| Formula | System | Theory | Remark | Result |
|---|---|---|---|---|
| substitutional S on the Co site at the coincidence-site interface of Si-terminated CoSi2(111) and Si-terminated 3C-SiC(111) | 1 solute per 1.10 nm², 9:13 surface unit cell match, twist angle 13.9°, SiC strain 1.5% and 1.5% | r2SCAN meta-GGA | not checked against measurements; an idealized interface, with no sites tried inside the SiC | ΔE_seg for the lowest-energy segregation site, bulk CoSi2 substitutional reference (negative = attractive) -0.42 eV |
| Sb substituting for Si at the coincidence interface of Si-terminated CoSi2(111) with N-terminated wurtzite AlN(000-1) | substituting on the most compressed Si site, one solute atom per 1.10 nm², matched at 9:13 surface cells, rotated by 13.9°, AlN strained by 0.7% and 0.7% | r2SCAN meta-GGA | not checked against measurements; an idealized interface, with no sites tried inside the AlN | bulk-to-segregation-site energy difference for the solute, substitutional in bulk CoSi2 as reference (negative = exothermic segregation) 0.67 eV |